We ran GGA-PBEsol on Au2 Ca1 Pd4 Y1 (I4/mmm) and found that its density is 11.49 g/cm3 and its total density of states (TDOS) at E<sub>F</sub> is 0.18 per eV per atom.
When NbO-type WN is calculated with r2SCAN meta-GGA, the density is 14.29 g/cm3, the formation energy with respect to competing phases is -14 meV/atom, the cohesive energy of the solid is 6.86 eV/atom and the total density of states (TDOS) at E<sub>F</sub> is 0.26 per eV per atom. In experiments on WN (hexagonal, P-6m2), the density is 15940 kg/m³.
We ran r2SCAN meta-GGA on Mn3GeS4 (Pm-3m) and found that its density is 4.28 g/cm3, its formation energy with respect to competing phases is 82 meV/atom and its cohesive energy of the solid is 4.01 eV/atom.
When cubic Na3Sb (Fm-3m) is calculated with r2SCAN meta-GGA, the density is 3.05 g/cm3 and the cohesive energy of the solid is 2.00 eV/atom. In experiments on Na3Sb (Na3As type, P63/mmc), the density is 2.67 g/cm³.
We ran r2SCAN+rVV10 on I2 Zn1 (I-42d) and found that its density is 4.90 g/cm3, its formation energy with respect to competing phases is -167 meV/atom and its cohesive energy of the solid is 2.20 eV/atom. Experimentally, I2 Zn1 (I41/acd) has a density of 4.7 g/cm³ and a cohesive energy of 1.83 eV per atom.
We ran r2SCAN meta-GGA on Ga3 La5 (I4/mcm) and found that its density is 6.27 g/cm3, its formation energy with respect to competing phases is 17 meV/atom, its cohesive energy of the solid is 4.06 eV/atom and its total density of states (TDOS) at E<sub>F</sub> is 0.91 per eV per atom.
We ran r2SCAN+rVV10 on Ba2PdTe4 (Immm) and found that its density is 5.75 g/cm3, its formation energy with respect to competing phases is 104 meV/atom, its cohesive energy of the solid is 3.96 eV/atom and its total density of states (TDOS) at E<sub>F</sub> is 0.22 per eV per atom.
When Au1 Bi1 Rb2 (Cmcm) is calculated with r2SCAN meta-GGA, the density is 6.02 g/cm3 and the cohesive energy of the solid is 2.32 eV/atom.
We ran r2SCAN+rVV10 on Ba1 Cs2 F4 Hg2 (C2/m) and found that its density is 5.90 g/cm3, its formation energy with respect to competing phases is 177 meV/atom and its cohesive energy of the solid is 3.49 eV/atom.
When Cs2 Pd1 Se2 (Immm) is calculated with r2SCAN+rVV10, the density is 5.55 g/cm3, the formation energy with respect to competing phases is -35 meV/atom and the cohesive energy of the solid is 3.36 eV/atom.
When Ag1 Cl4 K3 (Pmm2) is calculated with r2SCAN meta-GGA, the density is 2.67 g/cm3, the formation energy with respect to competing phases is 32 meV/atom and the cohesive energy of the solid is 3.13 eV/atom.
We ran GGA-PBE on Cs1 Cu6 P2 (P4/mmm) and found that its density is 5.76 g/cm3, its formation energy with respect to competing phases is 10 meV/atom, its cohesive energy of the solid is 3.35 eV/atom and its total density of states (TDOS) at E<sub>F</sub> is 0.36 per eV per atom.
We ran GGA-PBEsol on H3 Li3 Pt2 (I4/mmm) and found that its density is 8.98 g/cm3 and its total density of states (TDOS) at E<sub>F</sub> is 0.21 per eV per atom.
When Ag8 Yb1 (I4/mmm) is calculated with r2SCAN meta-GGA, the density is 10.33 g/cm3, the cohesive energy of the solid is 2.84 eV/atom and the total density of states (TDOS) at E<sub>F</sub> is 0.516 per eV per atom.
We ran r2SCAN meta-GGA on B1 N5 Sr2 (R-3m) and found that its density is 2.93 g/cm3, its formation energy with respect to competing phases is 42 meV/atom and its cohesive energy of the solid is 5.02 eV/atom.
We ran rev-vdW-DF2 on F6 Hg3 W1 (P-31m) and found that its density is 7.19 g/cm3, its formation energy with respect to competing phases is 52 meV/atom and its total density of states (TDOS) at E<sub>F</sub> is 0.84 per eV per atom.